Calculated properties

Mo2O3 in P-31c, temperature: 300 by HSE06 hybrid DFT -> 4ph share of heat-carrying phonon scattering at T = 300 K in HSE06 9 %, thermal-conductivity-weighted median phonon mean free path at 300 K from HSE06 BTE calculations 31.1 nm